DFT results

reaction LaCl3(PH3)(g) → LaCl3(g) + PH3(g) by r2SCAN-D4//ωB97X-D3(BJ) (remark: not checked against measurements) → ΔE_diss(0 K) 0.65 eV
Ni (Fm-3m), O trapped at a vacancy, ferromagnetic, vacancies in equilibrium, under 1 bar of O2, if no compound forms by r2SCAN on rescaled RPBE geometries (remark: not checked against measurements; this functional tends to overestimate metals' moments) → log10 of the oxygen solubility (atoms per host atom) at 100 °C -12.7, log10 of the oxygen solubility (atoms per host atom) at 400 °C -8.6, log10 of the oxygen solubility (atoms per host atom) at 800 °C -6.6
Cl-passivated Si(100)-2×1 with each dimer atom bonded to one Cl, full inhibitor layer of butanethiol (bound by BuSH + Cl* → C4H9S* + HCl), surface cell area 1.18 nm², 6.8 molecules nm⁻² by r2SCAN+rVV10 (remark: the full layer is unfavourable at 200 °C and 100 Pa; this layer may not form) → widest opening diameter with the most weakly bound molecule removed 2.4 Å, van der Waals surface coverage 1, largest opening diameter 0.0 Å, mean molecular height above the surface, measured to the topmost atom 6.0 Å
gaseous TiMe⁻, triplet, anion of: methyltitanium by ωB97X-D3(BJ) → net atomic charge of titanium in the Hirshfeld scheme -0.56 e, Hirshfeld charge on the CH₃ ligand -0.44 e, Hirshfeld spin density on Ti 1.98, Hirshfeld spin population of the methyl group 0.02
gas-phase reaction Hf(OMe)4(SMe2) → Hf(OMe)4 + Me2S by a collision-limit estimate on r2SCAN-D4//PBE0-D3(BJ) (remark: not checked against measurements) → log₁₀ of the upper-bound high-pressure-limit rate coefficient in s⁻¹ at 200 °C 12.9
α-calcium fluoride, Si-for-F substitution (Si_F), dopant-favourable growth limit, (Δμ_Si, Δμ_F) = (-0.08, -5.8) eV with respect to the elements by r2SCAN with HSE06 band edges (remark: an unsure finite-size correction; not checked against measurements) → charge-state +5 formation energy (E_F at the VB maximum) -19.35 eV, charge-state +4 formation energy (E_F at the VB maximum) -14.66 eV, charge-state +3 formation energy (E_F at the VB maximum) -10.90 eV, defect formation energy E^f for a mid-gap Fermi level 3.26 eV
threefold-coordinated Ga atom with one dangling bond and three N neighbours, near the interface between SiO2 and the polar faces of GaN, 0.7 Å from the SiO2/Ga-face GaN(0001) interface (interface 1), on the GaN side by TASK (remark: one site in one model; the same calculation in HSE06 failed its lab check on Si and SiC) → effective correlation energy U for defect charge q = 0 1.09 eV
the gas-phase reaction HfCpCl3 + SiH(OSiH3)3 → Hf(Si(OSiH3)3)CpCl2 + HCl, second reactant: a molecular model of a hydride; surface modeled: silica by ωB97X-D3(BJ) (remark: another of the model's groups binds in the highest saddle, which may lie too low) → activation entropy at 298 K and 1 bar relative to the separated reactants on the singlet surface -220.4 J/(mol K), vibrational zero-point component of Δ‡H on the singlet PES referenced to the separated reactants -1.5 kJ/mol
monoclinic IGZO (P2/m), H–O defect pair (H_i–O_i), ordered-cation model, N↑ − N↓ equivalent to 1 μB at q = 0 and 0 μB at q = -1 by HISS (remark: one charge is never the lowest (negative U); the carrier changes its orbital on the way; one vibration describes it poorly; such barriers missed their lab check, and real ones can be far lower) → classical electron capture barrier at charge 0 from the configuration coordinate diagram 0.03 eV, Marcus barrier for conduction-band electron capture by the 0 charge state 0.05 eV, hole capture barrier from Marcus theory (initial charge state -1) 0.01 eV
β-silicon nitride, Si–vacancy defect pair (Si_N–V_N), 3-fold Si-coordinated N site (mean distance 1.73 Å) and 3-fold Si-coordinated N site (mean distance 1.74 Å), total magnetic moment 1 μB for q = +1 and 0 μB for q = 0, metastable configuration for q = 0 by r²SCAN (remark: this method missed its lab check) → ε(0/+) − E_v 1.45 eV, E_c − ε(0/+) 3.53 eV
parallel bilayer of H-WTe2 on H-MoTe2 in AbA CaC stacking, registry given bottom first, anions in caps, strained to a shared lattice constant a by HSE06-D3(BJ) on r2SCAN+rVV10 geometries (remark: not checked against measurements; sensitive to the layer spacing, which this method didn't relax) → total energy referenced to the AbA BcB-stacked structure -4.05 meV per unit cell
cyclo[SiSiSi] adsorbed on Rh(111) by optB88-vdW//rev-vdW-DF2 (remark: the same calculation in rev-vdW-DF2 missed its lab check; an adsorbate's atoms are at most weakly bonded to each other) → formation energy relative to SiH4(g) and H2(g) -3.91 eV
reaction H2O + SiF(OH)2(OSiH3) → SiH3(OH) + SiF(OH)3 in aqueous solution, undissociated species, c = 1 mol/L, pure H2O as implicit solvent only by PBE0-D3(BJ)/SMD//B3LYP-D4 (remark: checked against only a few measurements) → change in Gibbs energy on reaction at 25 °C 3.8 kJ/mol
vacuum-separated Hf0.5Zr0.5O2 (010) slab containing 6 cation planes and constructed from the antipolar orthorhombic structure (space group Pbca), orientation given for a 10.0 Å × 5.2 Å × 5.1 Å cell, alternating hafnium and zirconium planes, biaxial strain ε = -3%, bare surfaces by r2SCAN+rVV10 (remark: not checked against measurements) → bond length averaged over cation layer 1 as counted from each of the two surfaces 2.046 Å, bond length averaged over cation layer 2 as counted from each of the two surfaces 2.117 Å, bond length averaged over cation layer 3 as counted from each of the two surfaces 2.123 Å
one added water molecule (whole or as two hydroxyls) in amorphous In-Ga oxide (In:Ga = 1:2), at a site beside a void where it rests at charge 0 as two hydroxyls, with O bonded to Ga at 1.85 Å, Ga at 1.87 Å, and O bonded to In at 2.18 Å, In at 2.22 Å, Ga at 2.25 Å by HSE06 (remark: a learned potential made the glass; not checked against measurements, and a related check on crystals missed; one site in one model) → relative energy of the two-OH form (intact molecule taken as zero) -0.47 eV
amorphous SiO2 surface at a coverage of 4.1 OH per nm², surface O atom (bonded to Si, and to Hf of the adsorbate; 0.6 Å below the adsorbate-free surface's top heavy atom) beside reacted HfCp(NMe2)3 (turned into C11H24HfN3 (with H from the slab, on O)), 0.69 nm⁻² coverage by r2SCAN ΔSCF on r2SCAN+rVV10 geometries (remark: its lab check passed, but had no case like this; one small patch, and a learned potential made the glass; the surface is metastable, as it has a lower form; other products may be lower) → O 1s XPS peak position on a binding-energy scale zeroed at the adsorbate-free surface's vacuum level and calibrated with one measured line 536.29 eV, binding energy offset of the oxygen 1s photoemission peak from the substrate's own peak -1.91 eV, O 1s XPS shift due to initial-state effects, measured from the substrate's own peak -1.25 eV, O 1s final-state shift vs. the substrate line -0.66 eV